{"compound": "monoclinic Nb₄Ag₂O₁₁", "space_group": "Cc, no. 9", "method": "r2SCAN meta-GGA", "bulk over shear modulus": 3.80, "longitudinal sound speed [km/s]": 5.69, "transverse sound speed [km/s]": 2.51, "mean sound speed [km/s]": 2.83, "Debye temperature [K]": 366, "minimum lattice thermal conductivity [W/(m K)]": 1.1}
{"compound": "monoclinic RhCoSr₂O₆", "space_group": "C2/m, no. 12", "method": "r2SCAN+U", "site moments (Co) [μB]": 2.89, "site moments (Rh) [μB]": 1.04}
{"compound": "triclinic copper arsenate (Cu₃(AsO₄)₂)", "space_group": "P1̄, no. 2", "method": "r2SCAN meta-GGA", "electrons per atom (filled shells, O 2p)": 5.0, "band centre from the valence band top (filled shells, O 2p) [eV]": -3.51}
{"compound": "monoclinic Sr₂BiCmO₆", "space_group": "P2₁/c, no. 14", "method": "r2SCAN meta-GGA", "field gradient Vzz (Sr) [×10²¹ V/m²]": -5.35, "field gradient's asymmetry (Sr)": 0.19, "quadrupole coupling size (Sr) [MHz]": 39.5, "highest NQR line (Sr) [MHz]": 6.56, "field gradient Vzz (Bi) [×10²¹ V/m²]": 3.95, "field gradient's asymmetry (Bi)": 0.76}
{"compound": "FrNbF6", "space_group": "P42/mcm", "method": "r2SCAN meta-GGA", "distance to the next valence band [eV]": 0.00}
{"compound": "LaInO3", "space_group": "P63cm", "method": "r2SCAN meta-GGA", "distance to the next valence band [eV]": 0.00}
{"compound": "tetragonal Ga₂Ni₉Co", "space_group": "P4/mmm, no. 123", "method": "r2SCAN meta-GGA", "interband ε2 (0.5 eV)": 54, "interband ε2 (0.75 eV)": 90, "interband ε2 (1 eV)": 76, "interband ε2 (1.25 eV)": 51, "interband ε2 (1.5 eV)": 38, "interband ε2 (2 eV)": 23}
{"compound": "trigonal InTlGeCl₆", "space_group": "P312, no. 149", "method": "r2SCAN+rVV10", "mean Bader basin volume (Tl) [Å³]": 32.7, "mean Bader basin volume (In) [Å³]": 13.7, "mean Bader basin volume (Ge) [Å³]": 16.5, "mean Bader basin volume (Cl) [Å³]": 32.7}
{"compound": "Sr2Pd4In3Sb", "space_group": "P-4m2", "method": "r2SCAN meta-GGA", "permittivity at 633 nm (ε1)": -13, "permittivity at 633 nm (ε2)": 10}
{"compound": "Y3Mg3PtZn2", "space_group": "P-62m", "method": "r2SCAN meta-GGA", "reflectance (450 nm) [%]": 45, "reflectance (550 nm) [%]": 66, "reflectance (633 nm) [%]": 65, "reflectance (650 nm) [%]": 64}
{"compound": "CaYAgSe3", "space_group": "C2/m", "method": "r2SCAN meta-GGA", "hole mass (along b) [m_e]": 0.22, "hole mass (at 2° from c) [m_e]": 0.78, "hole mass (at 2° from the normal to the bc plane) [m_e]": 10}
{"compound": "orthorhombic Zn₂Co₃V", "space_group": "Cmmm, no. 65", "method": "r2SCAN meta-GGA", "plasma frequency [eV]": 3.04, "rms Fermi velocity [×10⁵ m/s]": 3.42, "resistivity times mean free path [×10⁻¹⁶ Ω m²]": 19.4, "lowest plasma frequency [eV]": 1.62, "highest plasma frequency [eV]": 3.86, "resistivity times mean free path along best axis [×10⁻¹⁶ Ω m²]": 12.5}
{"compound": "orthorhombic WNbB₂", "space_group": "Amm2, no. 38", "method": "r2SCAN meta-GGA", "nearest neighbours (B–B) [Å]": 1.87, "nearest neighbours (W–B) [Å]": 2.36, "nearest neighbours (Nb–B) [Å]": 2.37}
{"compound": "monoclinic Fe₃LiCl₈", "space_group": "C2/m, no. 12", "method": "r2SCAN+U+rVV10 shifted to the HSE06 gap", "refractive index at 589 nm (at 56° from a)": 1.92, "refractive index at 589 nm (along b)": 1.99, "refractive index at 589 nm (at 21° from c)": 2.14}
{"compound": "cubic IrNiB", "space_group": "F4̄3m, no. 216", "method": "r2SCAN meta-GGA", "states at the Fermi level [per eV per atom]": 0.59}
{"compound": "VMn5Si2", "space_group": "R-3m", "method": "r2SCAN meta-GGA", "states at the Fermi level per eV per atom of its element (V 3d)": 0.044, "states at the Fermi level per eV per atom of its element (Mn 3d)": 0.62, "states at the Fermi level per eV per atom of its element (Si 3p)": 0.026}
{"compound": "rhombohedral Rh₄Hf₃", "space_group": "R3̄, no. 148", "method": "r2SCAN meta-GGA", "states at the Fermi level per eV per atom of its element (Hf 5d)": 0.58, "states at the Fermi level per eV per atom of its element (Rh 4d)": 0.38}
{"compound": "Sr2MgReO6", "space_group": "I4/m", "method": "r2SCAN meta-GGA", "permittivity at 633 nm (ε1)": 4.1, "permittivity at 633 nm (ε2)": 0.04}
{"compound": "monoclinic PtCo₅Se₁₂", "space_group": "C2/m, no. 12", "method": "r2SCAN+rVV10", "states at the Fermi level [per eV per atom]": 0.56}
{"compound": "ZrMnAu6", "space_group": "C2/m", "method": "r2SCAN meta-GGA", "sizes of spin moments (with spin-orbit coupling, Mn) [μB]": 4.35, "net spin moment (with spin-orbit coupling) [μB per formula unit]": 4.36}
{"compound": "CaAu2Sn", "space_group": "Fm-3m", "method": "r2SCAN meta-GGA", "interband ε2 (0.5 eV)": 33, "interband ε2 (0.75 eV)": 71, "interband ε2 (1 eV)": 50, "interband ε2 (1.25 eV)": 61, "interband ε2 (1.5 eV)": 32, "interband ε2 (2 eV)": 8.3}
{"compound": "tetragonal Cu₂LuTmO₂Se₂", "space_group": "P4mm, no. 99", "method": "r2SCAN meta-GGA", "energy of formation [eV per atom]": -2.17}
{"compound": "Sr2PdCuN", "space_group": "P4/mmm", "method": "r2SCAN meta-GGA", "mean Bader charge (Sr) [e]": 1.37, "mean Bader charge (Pd) [e]": -1.33, "mean Bader charge (Cu) [e]": 0.19, "mean Bader charge (N) [e]": -1.61}
{"compound": "K3LiZn2F8", "space_group": "P-3m1", "method": "r2SCAN meta-GGA", "energy above hull [meV/atom]": 95, "cohesive energy [eV/atom]": 3.82, "density [g/cm³]": 3.25}